First-principles data

Task: estimate the rev-vdW-DF2 result for orthorhombic GaB3N2P2 (Imm2).
Answer: hole effective mass (harmonic mean over directions) 1.370 m_0

Task: estimate the GLLB-SC result for monoclinic Zn6TeS4Se (Cm).
Answer: hole effective mass (harmonic mean over directions) 0.445 m_0

Q: What does r2SCAN+rVV10 give for monoclinic B4NP2As (Pm)?
A: The hole effective mass (harmonic mean over directions) is 0.304 m_0.

Q: What does DFT (PBEsol) give for monoclinic Nb2Ba2O7 (C2/m)?
A: The hole effective mass (harmonic mean over directions) is 2.590 m_0, the Voigt–Reuss–Hill shear modulus is 15.46 GPa, the Hill Young's modulus E_H is 42.30 GPa, the Poisson's ratio (Voigt–Reuss–Hill average) is 0.368 and the longitudinal wave speed c_L in a polycrystal is 4.140 km/s.

Task: estimate the r2SCAN+rVV10 result for cubic RuTaAs (F-43m).
Answer: hole effective mass (harmonic mean over directions) 0.613 m_0

Q: What does DFT (r2SCAN) give for monoclinic HgCd2MgS2Se2 (Pm) (remark: doubtful)?
A: The hole effective mass (harmonic mean over directions) is 0.329 m_0.

Q: What does DFT (LDA) give for Li3H3ICl2Br3 (Cm) (remark: doubtful)?
A: The hole effective mass (harmonic mean over directions) is 0.461 m_0.

Q: What does PBEsol+U give for rhombohedral HfZnS3 (R-3c)?
A: The hole effective mass (harmonic mean over directions) is 0.352 m_0.

Task: estimate the DFT (r2SCAN) result for hexagonal Ag2K2SeTe (P-6m2) (remark: doubtful: the gap is so narrow that the bands may be inverted).
Answer: hole effective mass (harmonic mean over directions) 0.176 m_0

Q: What does DFT (r2SCAN) give for tetragonal KCsTeBr4I2 (I-4m2)?
A: The hole effective mass (harmonic mean over directions) is 1.041 m_0 and the Γ-point frequency of the computational cell's topmost phonon branch is 184.8 cm⁻¹.

Q: What does r2SCAN+D4 give for triclinic La2TeSeO6F2 (P1)?
A: The hole effective mass (harmonic mean over directions) is 2.261 m_0.

Task: estimate the LAK result for tetragonal PbSrSe2 (P4/mmm).
Answer: hole effective mass (harmonic mean over directions) 0.212 m_0